Calculations on Br substituting for S (site 2 of 2) in Y4AgSeS2 (space group P2/m) (1 in 8) with DFT (LDA) (remark: doubtful: it includes the strain energy of another functional's geometry) yield an energy of substitution of 2.21 eV.
With WC, we obtain for a C-for-P substitution (4-fold site) in tetragonal Cu₄LaP₃ (space group #123) (on 1 of 12 sublattice sites) (remark: doubtful: it includes the strain energy of another functional's geometry) an energy of substitution of 3.10 eV.
With r2SCAN+D3(BJ), we obtain for a 2D sheet of monoclinic ZrHf₂S₄Se₂ (space group #5) (layer count 3) an energy of cleavage of 0.35 J/m2.
Calculations on a 2D sheet of low-temperature chromium triiodide (layer count 2) with rVV10 yield a magnetization M of 0.75 Bohr magnetons per atom.
With DFT-r2SCAN, we obtain for the (11-20) surface of Sc2BiS (space group R-3m) (7.6 Å film) a density of states within about 0.2 eV of the Fermi energy of 0.539 states/eV per atom.
With HSEsol, we obtain for the (11-20) surface of K4NaAt5 (space group R-3m) (5.0 Å film) (remark: doubtful: it includes the strain energy of another functional's geometry) a specific surface energy of 0.15 J/m2.
With rVV10, we obtain for monoclinic Ti₂NbTe₂Se₄ (space group #12) an enthalpy of formation of -0.82 eV/atom.
With r2SCAN+D3(BJ), we obtain for a sheet of Ta3CSe3 (space group R-3) (1 layer) an enthalpy of formation of -0.74 eV/atom.